Computed values

- hydroxylated (1̄11) surface of monoclinic HfO₂ (2.3 terminal OH/nm², 2.3 bridging OH/nm², 2.3 H₂O/nm²), surface Hf atom (bonded to 6 O, and to O of the adsorbate; 2.0 Å below the adsorbate-free surface's top heavy atom) beside intact adsorbed acetylacetone (enol), areal coverage of 0.76 per square nanometer: r²SCAN ΔSCF on r²SCAN+rVV10 geometries (remark: its lab check passed, but had no case like this; at best metastable, as a reacted form is lower; less sure for a transition metal in a compound) Hf 4f7/2 chemical shift referenced to the substrate's own Hf 4f7/2 line 0.27 eV, initial-state contribution to the Hf 4f7/2 core-level shift relative to the substrate peak 0.18 eV, final-state (screening) contribution to the Hf 4f7/2 binding energy shift from the substrate line 0.09 eV
- reaction Ni(cyclo[C(CHCH3)CHCHCHCH])(EtCp)* → Ni(EtCp)* + cyclo[C(CHCH3)CHCHCHCH]* on Al/Ni-terminated NiAl(110): harmonic transition-state theory on optB88-vdW//rev-vdW-DF2 (remark: the same calculation in rev-vdW-DF2 missed its lab check on barriers; an adsorbate's ring lies on the surface, and has nearly left its metal; no saddle, as the path falls straight to the products) log₁₀ of the forward rate constant kf (s⁻¹) at 200 °C 11.6, log₁₀ of the forward rate constant kf (s⁻¹) at 300 °C 11.9, log₁₀ of the forward rate constant kf (s⁻¹) at 400 °C 12.1